Calculated properties

| formula | space group | system | observed | method | remark | result |
|---|---|---|---|---|---|---|
| SrCaN4 | C2 | -1% uniaxial strain along [010] | - | r²SCAN | without LO-TO splitting | highest zone-center phonon 1603 cm⁻¹ |
| InAsSnS | R3m, #160 | - | - | HSE | - | density of states within about 0.2 eV of the Fermi level 0.103 states/eV per atom |
| PbCdSn$_{2}$Se$_{4}$ | Pmmm, #47 | - | - | sX-LDA | - | theoretical band gap 0.0 eV |
| SrMgF$_{4}$ | I4$_{1}$/a, #88 | - | - | r²SCAN | - | formation energy -4.0 eV per atom |
| InAlN$_{2}$ | P3m1, #156 | - | - | GGA-PBEsol | - | lattice constant a 3.307 Å; lattice constant c 5.449 Å; density 5.463 g/cm³; mean distance to the nearest neighbour 1.953 Å; shortest distance from Al to its first shell of neighbours 1.866 Å; longest distance from Al to its first shell of neighbours 1.985 Å |
| SrPtSeO$_{6}$ | P312, #149 | - | - | BEEF-vdW | - | hole mass (harmonic mean over directions) 4.072 m_e; shear modulus (Hill average) 47.93 GPa; Young's modulus (Hill average) 124.1 GPa; elastic constant C11 218.5 GPa; elastic constant C12 103.7 GPa |
| MgSnSeO6 | P312 | - | - | GGA-PBEsol | - | lowest optical phonon at the zone centre (negative if imaginary) 115.7 cm⁻¹; mean electronic relative permittivity 3.947; long-wavelength refractive index (mean over directions) 1.987; birefringence (extraordinary less ordinary index) -0.200 |
| Mo$_{2}$WSe$_{6}$ | Cm, #8 | - | - | HSE06+D3 | - | shortest distance from Se to its first shell of neighbours 2.508 Å; longest distance from Se to its first shell of neighbours 2.510 Å |
| PbGeTe$_{4}$ | I422, #97 | -0.5% (001) biaxial strain | - | r²SCAN | - | lattice constant a 6.884 Å; lattice constant c 7.889 Å; density 7.021 g/cm³; mean distance to the nearest neighbour 2.955 Å; shortest distance from Te to its first shell of neighbours 2.781 Å; longest distance from Te to its first shell of neighbours 2.781 Å |
| WO$_{3}$ | P-42$_{1}$m, #113 | (001)-plane biaxial strain: +1.5%, cell clamped out of plane | unstrained WO3 (P21/c): band gap = 2.7 eV | B3LYP | - | theoretical band gap 3.2 eV |
| CaIn2O4 | Fd-3m | -3.6% biaxial strain in the (001) plane, other dimensions held | - | SevenNet-0 (machine-learned potential) | - | energy relative to the unstrained cell 32.26 meV/atom; mean in-plane stress, positive in tension -10.34 GPa |
| MnFe2Si | Fm-3m | +1.6% biaxial strain in the (110) plane | - | GGA-PBEsol | - | lowest optical phonon at the zone centre (negative if imaginary) 234.1 cm⁻¹ |
| In4GaAs5 | Imm2 | - | - | r²SCAN | - | lowest optical phonon at the zone centre (negative if imaginary) 47.63 cm⁻¹ |
| B$_{2}$AsP | P-4m2, #115 | - | - | DD-PBE0 | - | theoretical band gap 1.6 eV |
| Ag$_{4}$CaAs$_{2}$ | R-3m, #166 | - | - | r2SCAN+D3(BJ) | - | theoretical band gap 0.0 eV |
| Hg$_{3}$Sb$_{2}$Cl$_{2}$ | P-1, #2 | - | - | rVV10 | - | bulk modulus 16 GPa |
| Au$_{2}$PdCuIn$_{2}$ | P-4m2, #115 | - | - | GGA-PBEsol | - | volume 20 Å³ per atom |
| LaPdSb | F-43m, #216 | - | - | PET-OMAD-S (machine-learned potential) | - | longitudinal speed of sound in a polycrystal 4.003 km/s; transverse speed of sound in a polycrystal 1.953 km/s; elastic Debye temperature 220.9 K |
| MgHgSi$_{2}$As$_{4}$ | I-4, #82 | - | - | r2SCAN+D3(BJ) | - | formation energy -0.2 eV per atom |
| W$_{2}$IrNi | Pmm2, #25 | - | - | r²SCAN | - | volume 14 Å³ per atom |
| LaMn2Sb2 | P-3m1 | - | - | AM05+U | - | density of states within about 0.2 eV of the Fermi level 0.615 states/eV per atom; largest spin moment on one atom 3.533 μB |
| Ta$_{2}$NbRu$_{6}$Pt$_{3}$ | C2/m, #12 | - | - | SevenNet-0 (machine-learned potential) | - | volume 15 Å³ per atom |
| Na$_{2}$NiSnTe$_{4}$ | I-4, #82 | - | - | GGA-PBEsol | - | formation energy -0.4 eV per atom |
| B2 TiRu | Pm-3m | - | - | GW (G0W0@PBEsol) | - | density of states within about 0.2 eV of the Fermi level 0.191 states/eV per atom; mean Fermi velocity 7.272 10⁵ m/s |
| TaIr2 | P2/m | - | - | r2SCAN+rVV10 | - | theoretical band gap 0.0 eV |
| In$_{4}$Co$_{4}$BiSb$_{3}$ | P-43m, #215 | +2% [110] uniaxial strain, lateral dimensions fixed | - | r2SCAN+SOC | - | theoretical band gap 0.0 eV |
| Y$_{2}$TaNbO$_{8}$ | C2, #5 | - | - | PET-OMAD-S (machine-learned potential) | - | shear modulus (Hill average) 71.27 GPa; Young's modulus (Hill average) 185.4 GPa; highest zone-centre vibration of the computed cell 796.0 cm⁻¹; energy of mixing from YTaO4 and YNbO4 in the C2/c structure -0.160 meV/atom; Poisson's ratio (Hill average) 0.301; longitudinal speed of sound in a polycrystal 6.139 km/s |
| SiGe | P4$_{3}$22, #95 | +1.2% [001] uniaxial strain | Si0.5Ge0.5 (alloy, amorphous): optical gap = 1.43 eV (film, hydrogenated a-Si,Ge:H, about 50 at.% Ge, magnetron sputtered, Tauc plot) | HSEsol | - | theoretical band gap 0.9 eV |
| Ti$_{3}$WAu$_{2}$ | P4/mmm, #123 | - | - | GGA-PBEsol | - | lowest optical phonon at the zone centre (negative if imaginary) 61.83 cm⁻¹ |
| Zn2Cd2SeS3 | P1 | - | - | r²SCAN | - | volume 22 Å³ per atom |
| Cd$_{2}$Hg$_{4}$Se$_{3}$S$_{3}$ | P1, #1 | - | - | MACE-MPA-0+D3(BJ) (machine-learned potential) | - | shear modulus (Hill average) 11.44 GPa; Young's modulus (Hill average) 31.88 GPa; highest zone-centre vibration of the computed cell 266.7 cm⁻¹; energy of mixing from CdHg2S3 and CdHg2Se3 in the Cmc21 structure -3.716 meV/atom; Poisson's ratio (Hill average) 0.393; longitudinal speed of sound in a polycrystal 3.084 km/s |
| Hf2CuGa | Fm-3m | - | - | vdW-DF3-opt2 | doubtful | mean Fermi velocity 2.981 10⁵ m/s |